First-principles data

Formula & Space group & Case & Theory & Remark & Result \\
\hline
wurtzite GaN & P63mc & B on Ga's site next to interstitial Be, charge 0, C1 but nearly Cs symmetry, local vibrational mode: the 4th highest of 13 & r2SCAN meta-GGA & - & Δω$_{harm}$ (¹¹B→¹⁰B at defect B) 2.5 cm^-1 \\
rutile GeO$_2$ & - & N–F defect pair ($\mathrm{N_{O}}$–$\mathrm{F_{O}}$), charge 0, C2v symmetry, local vibrational mode: the 2nd highest of 2 & r2SCAN meta-GGA & its lab check passed, but had no case like this; may lie within the host's longitudinal optical band & harmonic wavenumber shift Δν for ¹⁵N-for-¹⁴N substitution at the defect's nitrogen atom -23.4 cm^-1 \\
HfO$_2$ & Pca2$_1$ & Si–Al defect pair ($\mathrm{Si_{Hf}}$–$\mathrm{Al_{Hf}}$), charge -1, C1 symmetry, local vibrational mode: the highest of 3, mainly a stretch of O-Si & r2SCAN meta-GGA & its lab check passed, but had no case like this & Δω$_{harm}$ (²⁸Si→³⁰Si at defect Si) -10.7 cm^-1; harmonic isotopic shift on replacing ¹⁶O with ¹⁸O at a site 1.64 Å from the defect's Si -12.0 cm^-1 \\